transition-state theory on HSE06-D3(BJ)//r2SCAN+rVV10 gives the reaction [C4H9O3P]H* + HfCp(NMe2)3 → [C4H9O3P]Hf(C5H5)(NMe2)2* + HNMe2 (HfCp(NMe2)3 = (cyclopentadienyl)tris(dimethylamido)hafnium) at a full inhibitor layer of butylphosphonic acid (bound by BuPO3H2 + OH* → PC4H10O3* + H2O; 3.3 per nm²), less one molecule per cell, on amorphous HfO2 with 6.7 OH per nm² (1.19 nm² cell, gas at 10 Pa) (remark: not checked against measurements; from a constrained structure, not a true saddle; one patch of a glass that a learned potential made; with estimated vibrations) a log10 of the surface reaction rate constant relative to the adsorbed state, k in s⁻¹, T = 250 °C of 3.0.

transition-state theory on rev-vdW-DF2//r2SCAN+rVV10 gives the reaction [C2H6N]* + Mo(C6H6)2 → [C2H6N]Mo(C6H6)* + C6H6 at a full inhibitor layer of bis(dimethylamino)dimethylsilane (bound by SiMe2(NMe2)2 → SiC4H12N* + C2H6N*; 1.1 per nm²), less one molecule per cell, on clean TiN(100) surface (1.78 nm² cell, gas at 10 Pa) (remark: not checked against measurements; from a constrained structure, not a true saddle; its electronic state is in doubt; with estimated vibrations) a log10 of the surface reaction rate constant relative to the adsorbed state, k in s⁻¹, T = 250 °C of -9.1.

transition-state theory on optB88-vdW//r2SCAN+rVV10 gives the reaction [C2H3O2]* + MoF6 → F* + [C2H3O2]MoF5* at a full inhibitor layer of acetic acid (bound by AcOH + OH* → C2H3O2* + H2O; 5.4 per nm²) on a-Al2O3 (7.2 OH/nm²) (1.11 nm² cell, gas at 10 Pa) (remark: not checked against measurements; from a constrained structure, not a true saddle; one patch of a glass that a learned potential made; the constraint may raise the top; the reference layer relaxed to a lower form; the slab has a lower form; with estimated vibrations) a log10 of the surface reaction rate constant relative to the adsorbed state, k in s⁻¹, T = 400 °C of -4.6.

transition-state theory on rev-vdW-DF2//r2SCAN+rVV10 predicts that the reaction NiCp2 → Ni(C5H5)* + C5H5* (NiCp2 = bis(cyclopentadienyl)nickel) on clean ruthenium (0001) surface (1.01 nm² cell, gas at 10 Pa) (remark: this method missed its lab check on sticking probabilities; a higher saddle may lie on the way; crowded by its periodic images; the adsorbed molecule has a nearly broken bond; with estimated vibrations) has a log10 of the surface reaction rate constant relative to the adsorbed state, k in s⁻¹, T = 250 °C of 9.6.

transition-state theory on ωB97M-V//r2SCAN+rVV10 predicts that the reaction [C2H3O2]* + Hf(MeCp)2Me(OMe) → Me* + [C2H3O2]Hf(MeCp)2(OMe) (Hf(MeCp)2Me(OMe) = methoxo(methyl)bis(methylcyclopentadienyl)hafnium) at a full inhibitor layer of acetic acid (bound by AcOH + OH* → C2H3O2* + H2O; 3.4 per nm²) on a-SiO2 (4.1 OH/nm²) (1.45 nm² cell, gas at 10 Pa) (remark: not checked against measurements; an unconfirmed saddle; one patch of a glass that a learned potential made; the slab has a lower form; with estimated vibrations) has a log10 of the surface reaction rate constant relative to the adsorbed state, k in s⁻¹, T = 250 °C of -6.3.

transition-state theory on HSE06-D3(BJ)//r2SCAN+rVV10 predicts that the reaction N-H* + Ru(EtCp)(NC4H4) → N-Ru(NC4H4)* + EtCpH (Ru(EtCp)(NC4H4) = (ethylcyclopentadienyl)(pyrrolyl)ruthenium) on amorphous Si3N4 surface with 4.3 NH2 nm⁻² and 4.3 NH nm⁻² (1.16 nm² cell, gas at 10 Pa) (remark: r2SCAN+rVV10 missed its lab check on sticking probabilities; its edge-sharing tetrahedra may be unusually reactive; one patch of a glass that a learned potential made; the slab has a lower form; with estimated vibrations) has a log10 of the surface reaction rate constant relative to the adsorbed state, k in s⁻¹, T = 250 °C of -8.3.

transition-state theory on optB88-vdW//r2SCAN+rVV10 predicts that the reaction [CH2S]H* + RuO4 → [CH2S]ORuO2(OH)* at a full inhibitor layer of methanethiol (bound by MeSH → CH3S* + ½ H2; 6.1 per nm²) on clean copper (111) surface (1.48 nm² cell, gas at 10 Pa) (remark: not checked against measurements; the adsorbed precursor is ionized, so this holds only at about one per cell; with estimated vibrations) has a log10 of the surface reaction rate constant relative to the adsorbed state, k in s⁻¹, T = 250 °C of 1.6.

transition-state theory on optB88-vdW//r2SCAN+rVV10 gives the reaction MoOF4 → MoF4* + O* at a full inhibitor layer of aniline (bound by aniline → C6H6N* + ½ H2; 2.6 per nm²) on clean molybdenum (110) surface (1.54 nm² cell, gas at 10 Pa) (remark: not checked against measurements; an unconfirmed saddle; each molecule is taken to wait as the bound ion; its electronic state is in doubt; the adsorbed precursor is ionized, so this holds only at about one per cell; with estimated vibrations) a log10 of the surface reaction rate constant relative to the adsorbed state, k in s⁻¹, T = 400 °C of 2.5.

transition-state theory on optB88-vdW//r2SCAN+rVV10 gives the reaction [C4H9N]H* + Hf(NMe2)4 → [C4H9N]Hf(NMe2)3* + HNMe2 (Hf(NMe2)4 = tetrakis(dimethylamido)hafnium) at a full inhibitor layer of butylamine (bound by BuNH2 → C4H10N* + ½ H2; 6.1 per nm²), less one molecule per cell, on clean tungsten (110) surface (1.48 nm² cell, gas at 10 Pa) (remark: not checked against measurements; from a constrained structure, not a true saddle; with estimated vibrations) a log10 of the surface reaction rate constant relative to the adsorbed state, k in s⁻¹, T = 250 °C of -61.4.